Calculated properties

Compound & Space group & System & Theory & Result \\
\hline
ordered Zr$_{0.5}$Ti$_{0.5}$H & Pmmm & neutral V$_{Zr}$, 32-atom simulation cell & r2SCAN+D3(BJ) & electronic density of states near the Fermi level (within about 0.4 eV) 0.554 states/eV per atom \\
Fe$_{7}$MnN$_{2}$ & P4/mmm & neutral V$_{Mn}$, 40-atom simulation cell & DFT-PBE & electronic density of states near the Fermi level (within about 0.4 eV) 0.996 states/eV per atom; spin polarization near E$_{F}$ -39.03 %; cell spin magnetic moment 78.55 μ_B; largest single-site spin moment (m$_{max}$) 3.618 μ_B \\
Ta2WMoP4 & Cm & neutral Mo-on-Ta antisite (site 1 of 2), 24-atom cell & DFT-PBEsol & electronic density of states near the Fermi level (within about 0.4 eV) 0.429 states/eV per atom \\
GeSi$_{3}$C$_{3}$Sn & P3m1 & - & DFT-PBE & electronic density of states near the Fermi level (within about 0.4 eV) 0.151 states/eV per atom \\
AlAg$_{3}$Cu$_{2}$ & P2/m & - & DFT-r2SCAN & electronic density of states near the Fermi level (within about 0.4 eV) 0.278 states/eV per atom \\
AlMg & P2/m & Li$_{Mg}$ (13-fold site), 8.33% Li doping & DFT-PBE & electronic density of states near the Fermi level (within about 0.4 eV) 0.373 states/eV per atom \\
Al$_{4}$CuRu & P4/mmm & neutral C$_{i}$, 24-atom simulation cell & DFT (LDA) & electronic density of states near the Fermi level (within about 0.4 eV) 0.341 states/eV per atom \\
Zr$_{2}$HfCN$_{2}$ & P$\bar{3}$m1 & P$_{C}$, 1 of 4 replaced & AM05 & electronic density of states near the Fermi level (within about 0.4 eV) 0.305 states/eV per atom \\